Computed values

[transition-state theory on ωB97M-V//r2SCAN+rVV10] a-HfF4, ligand transfer F* + AlH(CH3)2 → H* + AlF(CH3)2, which hands H to a top Hf atom (originally bonded to 6 F), surface unit cell of 1.39 nm² (remark: r2SCAN+rVV10 missed its lab check on barriers; a lower path may exist; one site of one small amorphous model; the barrier may be largely the molecule's release from another site; the products lie above the transition state): base-10 logarithm of the forward rate constant in s⁻¹ at 150 °C, with the adsorbed state as the initial state = -0.2, base-10 logarithm of the forward rate constant in s⁻¹ at 250 °C, with the adsorbed state as the initial state = 2.1, base-10 logarithm of the forward rate constant in s⁻¹ at 350 °C, with the adsorbed state as the initial state = 3.8
[r²SCAN] S3 Se1 Zn4 in #215, Na(Zn) defect, chemically ordered alloy: distance between Na and its nearest neighbor S in the 0 charge state = 2.55 Å, Δr(Na) from the lattice site, q = 0 = 0.05 Å
[LAK on r2SCAN geometries] a-Ga-Zn-O (cation ratio Ga:Zn = 1:2), Ga atom (bonded to 6 O; to 5 O without the defect; 2.44 Å from the defect) at interstitial H (charge -1; as a hydroxyl; nearest metals Ga at 2.4 Å, Ga at 2.6 Å, Zn at 2.6 Å, Zn at 2.8 Å and Zn at 3.0 Å) (remark: such values missed their lab check; a learned potential made the glass; metals trap two of the electrons, and in HSE06 such forms are almost never as stable as charge +1; the sign means little, as η is near 1): ⁷¹Ga QCC (C_Q) = -15.2 MHz
[r2SCAN with HSE06 band edges + a polaron self-interaction correction] tetragonal perovskite BTO, Gd(Ti) defect, optimal growth conditions for doping, Gd at -7.72 eV and Ti at -8.88 eV on a chemical-potential scale where the pure elements are 0 (remark: the perfect host is probably unstable at 0 K; the guest's 4f shell is frozen; not checked against measurements): formation energy at the VBM for charge state 0 = 1.76 eV
[r2SCAN molecular dynamics] restructured clean monoclinic HfO2(001) slab, recoil ejection of O from the surface, PKA: O with 4 O–Hf bonds to the surface, depth from topmost atom: 2.13 Å, E_PKA = 13.89 eV, direction: outward normal, cell: 1.06 nm², temperature: 0 K, one trajectory: ΔPE at 39.92 fs = 9.88 eV, ΔPE at 50.64 fs = 10.90 eV, ΔPE at 63.73 fs = 11.47 eV, ΔPE at 79.03 fs = 11.52 eV
[rev-vdW-DF2] NiSi(010) surface step CH3CH(CH3)NH2(ad) → CH3CH(CH3)NH(ad) + H(ad) (Ni/Si-terminated, cell edges b < a < c): r(N···H) of the scissile bond in the transition structure = 1.49 Å, ν_imag of the transition state (magnitude, slab frozen) = 1207 1/cm, q_Bader(ads) at the TS = -0.63 e, zero-point energy correction to the forward activation energy = -0.20 eV
[ωB97M-V//ωB97X-D3(BJ)] metathesis reaction RuCl4 + SiH2I2 → RuCl3I + SiH2ClI in the gas phase (remark: not checked against measurements; a ground state's spin is unsure): 298 K reaction enthalpy = -49.7 kJ/mol, Δ_rG(100 °C, 1 bar) = -54.8 kJ/mol, Δ_rG(200 °C, 1 bar) = -56.0 kJ/mol, Δ_rG(300 °C, 1 bar) = -57.3 kJ/mol, Δ_rG(400 °C, 1 bar) = -58.6 kJ/mol
[PBEsol on r2SCAN+rVV10 geometries] vacuum-separated ZrO2 (101) slab containing 6 cation planes and constructed from the tetragonal structure (space group P42/nmc), indexed on a 3.6 × 3.6 × 5.2 Å cell, bare, doped with 1 N for O and 1 F for O per 45 Å² cell, dopants in the outermost cation layer (remark: not checked against measurements): nitrogen dissolution energy (HF + NH3 in, H2O out) = 0.815 eV per N, change in vacuum-level offset upon doping (face nearer the dopants minus far face) = -0.22 eV
[r²SCAN] antipolar o-ZrO2 (Pbca) with 12.5% Sc cation substitution compensated by 3.12% vacancies on the O sublattice, coherent with the (111) plane of the polar phase at -2% biaxial strain, in its own most stable orientation, one SQS supercell (Zr28Sc4O62) (remark: not checked against measurements): minimum pseudocubic lattice parameter = 5.012 Å, intermediate edge length of the pseudocubic cell = 5.086 Å, longest edge of the pseudocubic cell = 5.207 Å
[HSE06 on r2SCAN geometries] Zn2SnO4 (P4122), with 12.5% of Zn replaced by Hf (3.1 × 10^21 cm^-3), periodic supercell, dopant charge state q = 0, site next to 6 O, undoped r2SCAN cell parameters, site point group 1, SOC not included (remark: not checked against measurements; another form is close in energy, and other methods may prefer it; one dopant per cell can't show mixed charge states): free-carrier-to-dopant ratio n_free/N_dop (carriers in host bands) = 0.00
[r²SCAN] amorphous In-Ga-Zn oxide (In:Ga:Zn = 1:4:1), Ga atom (bonded to 4 O; 3.88 Å from the defect) at an O vacancy (charge 0; the missing O was bonded to 1 In, 1 Ga and 2 Zn; nearest metals Zn at 1.7 Å, In at 1.7 Å, Zn at 1.8 Å, Ga at 2.4 Å and Ga at 3.6 Å) (remark: such values missed their lab check; a learned potential made the glass): ⁷¹Ga QCC (C_Q) = -3.6 MHz, quadrupolar asymmetry parameter η_Q = 0.80
[HSE06-D3(BJ)//r2SCAN+rVV10] CuCl (bulk) in F-43m, etch reaction CuCl(s) + 2 pyridine(g) → CuCl(py)2(g) (py = pyridine) (remark: only r2SCAN+rVV10 has a lab check's verdict): ΔE_rxn per atom removed (overall reaction) = 0.30 eV